Calculated properties

Task: estimate the GGA-PBEsol result for Mg incorporated on the Al sublattice (site 3 of 3) in Al3Ga2In2As7 (Cm, no. 8) (1-in-9 replacement).
Answer: substitution energy 0.5 eV